Simulation summary

Crystal	Functional	Remark	Result
amorphous Hf62Zr33La5 oxide	r²SCAN+rVV10	a learned potential made the glass	specific heat capacity in the harmonic approximation at 100 K 0.130 J g⁻¹ K⁻¹; specific heat capacity in the harmonic approximation at 150 K 0.197 J g⁻¹ K⁻¹; specific heat capacity in the harmonic approximation at 200 K 0.249 J g⁻¹ K⁻¹; specific heat capacity in the harmonic approximation at 250 K 0.287 J g⁻¹ K⁻¹; specific heat capacity in the harmonic approximation at room temperature 0.315 J g⁻¹ K⁻¹; specific heat capacity in the harmonic approximation at 400 K 0.351 J g⁻¹ K⁻¹
hafnium barium aluminum oxide glass (Hf₀.₆₆Ba₀.₁₈Al₀.₁₆O₁.₇₄)	r²SCAN+rVV10	a learned potential made the glass	specific heat capacity in the harmonic approximation at 500 K 0.350 J g⁻¹ K⁻¹; specific heat capacity in the harmonic approximation at 600 K 0.361 J g⁻¹ K⁻¹
Fe-B-Hf glass (20 at.% B and 19 at.% Hf, balance Fe)	DFT-r2SCAN	a learned potential made the glass	specific heat capacity in the harmonic approximation at 100 K 0.174 J g⁻¹ K⁻¹; specific heat capacity in the harmonic approximation at 150 K 0.235 J g⁻¹ K⁻¹; specific heat capacity in the harmonic approximation at 200 K 0.272 J g⁻¹ K⁻¹; specific heat capacity in the harmonic approximation at 250 K 0.295 J g⁻¹ K⁻¹; specific heat capacity in the harmonic approximation at room temperature 0.310 J g⁻¹ K⁻¹; specific heat capacity in the harmonic approximation at 400 K 0.328 J g⁻¹ K⁻¹
B₀.₄₄C₀.₅₆:H glass (25 at.% H, 2.004 g/cm3)	r²SCAN+rVV10	a learned potential made the glass	specific heat capacity in the harmonic approximation at 500 K 1.70 J g⁻¹ K⁻¹; specific heat capacity in the harmonic approximation at 600 K 1.91 J g⁻¹ K⁻¹